Calculated properties

Within GGA-PBEsol, Ti3O (space group P-31c) (r2SCAN structure) is found to have a Sharvin conductance per unit area through the (0001) plane of 0.319 ×10¹⁵ S/m², a Sharvin conductance per unit area through the (10-10) plane of 0.165 ×10¹⁵ S/m², a Sharvin conductance per unit area through the (11-20) plane of 0.170 ×10¹⁵ S/m² and a Sharvin conductance per unit area through the (10-11) plane of 0.210 ×10¹⁵ S/m². Within GGA-PBEsol, CsCl-type RuGa (r2SCAN structure) is found to have a Sharvin conductance per unit area through the (001) plane of 1.26 ×10¹⁵ S/m², a Sharvin conductance per unit area through the (110) plane of 1.32 ×10¹⁵ S/m² and a Sharvin conductance per unit area through the (111) plane of 1.33 ×10¹⁵ S/m². Within TASK, alpha-ThSi2-type lanthanum disilicide (space group I4_1/amd) (remark: not checked against measurements) is found to have a Sharvin conductance per unit area through the (001) plane of 0.464 ×10¹⁵ S/m², a Sharvin conductance per unit area through the (100) plane of 0.507 ×10¹⁵ S/m², a Sharvin conductance per unit area through the (110) plane of 0.510 ×10¹⁵ S/m², a Sharvin conductance per unit area through the (101) plane of 0.496 ×10¹⁵ S/m², a Sharvin conductance per unit area through the (111) plane of 0.509 ×10¹⁵ S/m² and an average Sharvin conductance per unit area over all plane orientations of 0.496 ×10¹⁵ S/m². Ta2Be (space group I4/mcm) (r2SCAN structure) was studied in r2SCAN meta-GGA, where its Sharvin conductance per unit area through the (001) plane equals 0.719 ×10¹⁵ S/m², its Sharvin conductance per unit area through the (100) plane equals 0.548 ×10¹⁵ S/m², its Sharvin conductance per unit area through the (110) plane equals 0.571 ×10¹⁵ S/m², its Sharvin conductance per unit area through the (101) plane equals 0.686 ×10¹⁵ S/m² and its Sharvin conductance per unit area through the (111) plane equals 0.664 ×10¹⁵ S/m². LuPdAl (space group P-62m) was studied in GGA-PBEsol (remark: not checked against measurements; the lattice has imaginary phonons at 295 K in one or more functionals), where its Sharvin conductance per unit area through the (0001) plane equals 0.737 ×10¹⁵ S/m², its Sharvin conductance per unit area through the (10-10) plane equals 0.416 ×10¹⁵ S/m², its Sharvin conductance per unit area through the (11-20) plane equals 0.422 ×10¹⁵ S/m², its Sharvin conductance per unit area through the (10-11) plane equals 0.723 ×10¹⁵ S/m² and its average Sharvin conductance per unit area over all plane orientations equals 0.589 ×10¹⁵ S/m². Within HSE06 hybrid DFT, L10 VRh (r2SCAN structure) (remark: the lattice has imaginary phonons at 295 K in one or more functionals) is found to have a Sharvin conductance per unit area through the (001) plane of 1.18 ×10¹⁵ S/m², a Sharvin conductance per unit area through the (100) plane of 1.32 ×10¹⁵ S/m², a Sharvin conductance per unit area through the (110) plane of 1.47 ×10¹⁵ S/m², a Sharvin conductance per unit area through the (101) plane of 1.40 ×10¹⁵ S/m² and a Sharvin conductance per unit area through the (111) plane of 1.49 ×10¹⁵ S/m². Ca3Pd (space group Pnma) (r2SCAN structure, axes c < a < b) was studied in LAK, where its Sharvin conductance per unit area through the (001) plane equals 0.312 ×10¹⁵ S/m², its Sharvin conductance per unit area through the (100) plane equals 0.299 ×10¹⁵ S/m², its Sharvin conductance per unit area through the (010) plane equals 0.253 ×10¹⁵ S/m², its Sharvin conductance per unit area through the (110) plane equals 0.285 ×10¹⁵ S/m², its Sharvin conductance per unit area through the (101) plane equals 0.300 ×10¹⁵ S/m² and its Sharvin conductance per unit area through the (011) plane equals 0.297 ×10¹⁵ S/m². Within r²SCAN + spin-orbit coupling, CdI2-type rhodium ditelluride (r2SCAN structure) (remark: without dispersion, so weakly bound layers or chains may lie too far apart) is found to have a Sharvin conductance per unit area through the (0001) plane of 0.394 ×10¹⁵ S/m², a Sharvin conductance per unit area through the (10-10) plane of 0.536 ×10¹⁵ S/m², a Sharvin conductance per unit area through the (11-20) plane of 0.541 ×10¹⁵ S/m² and a Sharvin conductance per unit area through the (10-11) plane of 0.492 ×10¹⁵ S/m². Within HSE06 hybrid DFT, beta-tungsten monoboride (space group Cmcm) (r2SCAN structure, axes c < a < b) is found to have a Sharvin conductance per unit area through the (001) plane of 1.23 ×10¹⁵ S/m², a Sharvin conductance per unit area through the (100) plane of 0.878 ×10¹⁵ S/m², a Sharvin conductance per unit area through the (010) plane of 0.947 ×10¹⁵ S/m², a Sharvin conductance per unit area through the (110) plane of 0.900 ×10¹⁵ S/m², a Sharvin conductance per unit area through the (101) plane of 1.03 ×10¹⁵ S/m² and a Sharvin conductance per unit area through the (011) plane of 1.19 ×10¹⁵ S/m². D022 NbPd3 (r2SCAN structure) was studied in r2SCAN meta-GGA, where its Sharvin conductance per unit area through the (001) plane equals 0.452 ×10¹⁵ S/m², its Sharvin conductance per unit area through the (100) plane equals 0.591 ×10¹⁵ S/m², its Sharvin conductance per unit area through the (110) plane equals 0.634 ×10¹⁵ S/m², its Sharvin conductance per unit area through the (101) plane equals 0.564 ×10¹⁵ S/m² and its Sharvin conductance per unit area through the (111) plane equals 0.614 ×10¹⁵ S/m². LuAu4 (space group I4/m) (r2SCAN structure) was studied in GGA-PBEsol, where its Sharvin conductance per unit area through the (001) plane equals 0.447 ×10¹⁵ S/m², its Sharvin conductance per unit area through the (100) plane equals 0.439 ×10¹⁵ S/m², its Sharvin conductance per unit area through the (110) plane equals 0.447 ×10¹⁵ S/m², its Sharvin conductance per unit area through the (101) plane equals 0.470 ×10¹⁵ S/m² and its Sharvin conductance per unit area through the (111) plane equals 0.476 ×10¹⁵ S/m². BaSn3 (space group P6_3/mmc) (r2SCAN structure) was studied in HSE06 hybrid DFT, where its Sharvin conductance per unit area through the (0001) plane equals 0.646 ×10¹⁵ S/m², its Sharvin conductance per unit area through the (10-10) plane equals 0.188 ×10¹⁵ S/m², its Sharvin conductance per unit area through the (11-20) plane equals 0.191 ×10¹⁵ S/m² and its Sharvin conductance per unit area through the (10-11) plane equals 0.512 ×10¹⁵ S/m². RhZn (space group Pm-3m) was studied in r2SCAN meta-GGA (remark: not checked against measurements), where its Sharvin conductance per unit area through the (001) plane equals 1.04 ×10¹⁵ S/m², its Sharvin conductance per unit area through the (110) plane equals 1.01 ×10¹⁵ S/m², its Sharvin conductance per unit area through the (111) plane equals 1.01 ×10¹⁵ S/m² and its average Sharvin conductance per unit area over all plane orientations equals 1.02 ×10¹⁵ S/m². CaPdAl (space group Pbcm) (r2SCAN structure, axes c < a < b) was studied in LAK, where its Sharvin conductance per unit area through the (001) plane equals 0.358 ×10¹⁵ S/m², its Sharvin conductance per unit area through the (100) plane equals 0.201 ×10¹⁵ S/m², its Sharvin conductance per unit area through the (010) plane equals 0.444 ×10¹⁵ S/m², its Sharvin conductance per unit area through the (110) plane equals 0.328 ×10¹⁵ S/m², its Sharvin conductance per unit area through the (101) plane equals 0.293 ×10¹⁵ S/m² and its Sharvin conductance per unit area through the (011) plane equals 0.383 ×10¹⁵ S/m². Within HSE06 hybrid DFT, B2 PdCu (space group Pm-3m) (remark: not checked against measurements) is found to have a Sharvin conductance per unit area through the (001) plane of 0.670 ×10¹⁵ S/m², a Sharvin conductance per unit area through the (110) plane of 0.567 ×10¹⁵ S/m², a Sharvin conductance per unit area through the (111) plane of 0.596 ×10¹⁵ S/m² and an average Sharvin conductance per unit area over all plane orientations of 0.606 ×10¹⁵ S/m². Within GGA-PBEsol, cubic LuCu5 (r2SCAN structure) is found to have a Sharvin conductance per unit area through the (001) plane of 0.501 ×10¹⁵ S/m², a Sharvin conductance per unit area through the (110) plane of 0.526 ×10¹⁵ S/m² and a Sharvin conductance per unit area through the (111) plane of 0.518 ×10¹⁵ S/m².